Crystal, Space group, Theory, Result
BaSrFeO4, Cmcm, r2SCAN+U, Ba 5d partial density of states at the Fermi level per eV per Ba atom 0.008; Sr 4d partial density of states at the Fermi level per eV per Sr atom 0.006; Fe 3d partial density of states at the Fermi level per eV per Fe atom 0.12; O 2p partial density of states at the Fermi level per eV per O atom 0.10
MnNi4Pt, F-43m, r2SCAN meta-GGA, Mn 3d partial density of states at the Fermi level per eV per Mn atom 0.33; Ni 3d partial density of states at the Fermi level per eV per Ni atom 1.06; Pt 5d partial density of states at the Fermi level per eV per Pt atom 0.50
Sr3Au4Al7, C2/m, r2SCAN meta-GGA, Sr 4d partial density of states at the Fermi level per eV per Sr atom 0.49; Au 5d partial density of states at the Fermi level per eV per Au atom 0.074; Al 3p partial density of states at the Fermi level per eV per Al atom 0.38
Cu9Ag, Cmmm, r2SCAN meta-GGA, Cu 3d partial density of states at the Fermi level per eV per Cu atom 0.092; Ag 4d partial density of states at the Fermi level per eV per Ag atom 0.056
MnGeO, Cm, r2SCAN meta-GGA, Mn 3d partial density of states at the Fermi level per eV per Mn atom 0.22; Ge 4s partial density of states at the Fermi level per eV per Ge atom 0.064; Ge 4p partial density of states at the Fermi level per eV per Ge atom 0.35; O 2p partial density of states at the Fermi level per eV per O atom 0.082
ZrAg2, P6/mmm, r2SCAN meta-GGA, Zr 4d partial density of states at the Fermi level per eV per Zr atom 1.31; Ag 4d partial density of states at the Fermi level per eV per Ag atom 0.057
TaNbNiP, P2_1/m, r2SCAN meta-GGA, Ta 5d partial density of states at the Fermi level per eV per Ta atom 0.49; Nb 4d partial density of states at the Fermi level per eV per Nb atom 0.75; Ni 3d partial density of states at the Fermi level per eV per Ni atom 0.53; P 3p partial density of states at the Fermi level per eV per P atom 0.063
Ti2Se2S, R-3m, r2SCAN+rVV10, Ti 3d partial density of states at the Fermi level per eV per Ti atom 0.73; Se 4p partial density of states at the Fermi level per eV per Se atom 0.17; S 3p partial density of states at the Fermi level per eV per S atom 0.094
BaCuP, P63/mmc, r2SCAN meta-GGA, Ba 5d partial density of states at the Fermi level per eV per Ba atom 0.15; Cu 3d partial density of states at the Fermi level per eV per Cu atom 0.042; P 3p partial density of states at the Fermi level per eV per P atom 0.092
Y5Al2Bi2, Cmce, r2SCAN+rVV10, Y 4d partial density of states at the Fermi level per eV per Y atom 0.51; Al 3p partial density of states at the Fermi level per eV per Al atom 0.093; Bi 6s partial density of states at the Fermi level per eV per Bi atom 0.004; Bi 6p partial density of states at the Fermi level per eV per Bi atom 0.030
Ta2SeS2, P2_1/m, r2SCAN meta-GGA, Ta 5d partial density of states at the Fermi level per eV per Ta atom 0.79; Se 4p partial density of states at the Fermi level per eV per Se atom 0.13; S 3p partial density of states at the Fermi level per eV per S atom 0.12
La2PtSn3, Cm, r2SCAN meta-GGA, La 5d partial density of states at the Fermi level per eV per La atom 0.49; La 4f partial density of states at the Fermi level per eV per La atom 0.066; Pt 5d partial density of states at the Fermi level per eV per Pt atom 0.15; Sn 5s partial density of states at the Fermi level per eV per Sn atom 0.025; Sn 5p partial density of states at the Fermi level per eV per Sn atom 0.23
Sr3Pd2Cu3, Cmcm, r2SCAN meta-GGA, Sr 4d partial density of states at the Fermi level per eV per Sr atom 0.37; Pd 4d partial density of states at the Fermi level per eV per Pd atom 0.13; Cu 3d partial density of states at the Fermi level per eV per Cu atom 0.078
Ca2IrCu3Sn4, P-4m2, r2SCAN meta-GGA, Ca 3d partial density of states at the Fermi level per eV per Ca atom 0.37; Ir 5d partial density of states at the Fermi level per eV per Ir atom 0.95; Cu 3d partial density of states at the Fermi level per eV per Cu atom 0.11; Sn 5s partial density of states at the Fermi level per eV per Sn atom 0.065; Sn 5p partial density of states at the Fermi level per eV per Sn atom 0.44
Sr2LaZn2As4, C2/m, r2SCAN+rVV10, Sr 4d partial density of states at the Fermi level per eV per Sr atom 0.059; La 5d partial density of states at the Fermi level per eV per La atom 0.43; La 4f partial density of states at the Fermi level per eV per La atom 0.072; Zn 3d partial density of states at the Fermi level per eV per Zn atom 0.008; As 4s partial density of states at the Fermi level per eV per As atom 0.035; As 4p partial density of states at the Fermi level per eV per As atom 0.34
Sr2La3CoFe4O15, R3m, r2SCAN+U, Sr 4d partial density of states at the Fermi level per eV per Sr atom 0.001; La 5d partial density of states at the Fermi level per eV per La atom 0.001; La 4f partial density of states at the Fermi level per eV per La atom 0.001; Co 3d partial density of states at the Fermi level per eV per Co atom 0.039; Fe 3d partial density of states at the Fermi level per eV per Fe atom 0.053; O 2p partial density of states at the Fermi level per eV per O atom 0.051